First-principles data

compound & space group & functional & r2SCAN-calculated average linear thermal expansivity at room temperature [ppm/°C] & r²SCAN mean coefficient of linear thermal expansion (CLTE) between 300 and 1000 K [ppm/°C] & Grüneisen γ (300 K, r²SCAN) & isochoric temperature derivative of pressure at room temperature from r2SCAN [MPa/K] \\
\hline
Al$_{2}$Sn$_{4}$O$_{11}$ & P$\bar{1}$, triclinic & r²SCAN+rVV10, quasi-harmonic to first order & 2.7 & 4.0 & 0.52 & 1.24 \\
Ni$_{7}$Ir$_{3}$ & C2/m, monoclinic & r²SCAN, quasi-harmonic to first order & 9.34 & 9.7 & 1.98 & 6.69 \\
BaRh$_{6}$B$_{4}$ & P6/mmm, hexagonal & r²SCAN, quasi-harmonic to first order & 8.3 & 9.47 & 1.83 & 4.49 \\
Ba2YMn3O7 & Pmmm, orthorhombic & r²SCAN, quasi-harmonic to first order & 12.5 & 13.9 & 1.80 & 4.63 \\